Calculated properties

compound & symmetry & system & functional & plasma energy of the free electrons [eV] \\
\hline
Sc$_7$Ti$_2$TaN$_{10}$ & P-1, no. 2 & - & r²SCAN, from the optical spectrum & 4.85 \\
Li$_2$Si & Pnma, no. 62 & - & r²SCAN, from the optical spectrum & 4.23 \\
DyAl$_2$C$_2$ & P-3m1, no. 164 & - & r²SCAN, from the optical spectrum & 4.98 \\
Ac$_2$O$_2$Te$_5$ & Cmcm, no. 63 & - & r²SCAN, from the optical spectrum & 6.88 \\
WO$_2$F & P3$_1$21, no. 152 & - & r²SCAN, from the optical spectrum & 4.20 \\
Ba$_5$Hg$_3$ & P6$_3$/mcm, no. 193 & wavelength: 555, thickness: 10 & r²SCAN, from the optical spectrum & 1.13 \\
Li$_3$MgHf$_8$Zr$_4$N$_{16}$ & I4/mmm, no. 139 & - & r²SCAN, from the optical spectrum & 5.33 \\
In$_2$GeTe$_3$ & Immm, no. 71 & - & r²SCAN, from the optical spectrum & 4.93 \\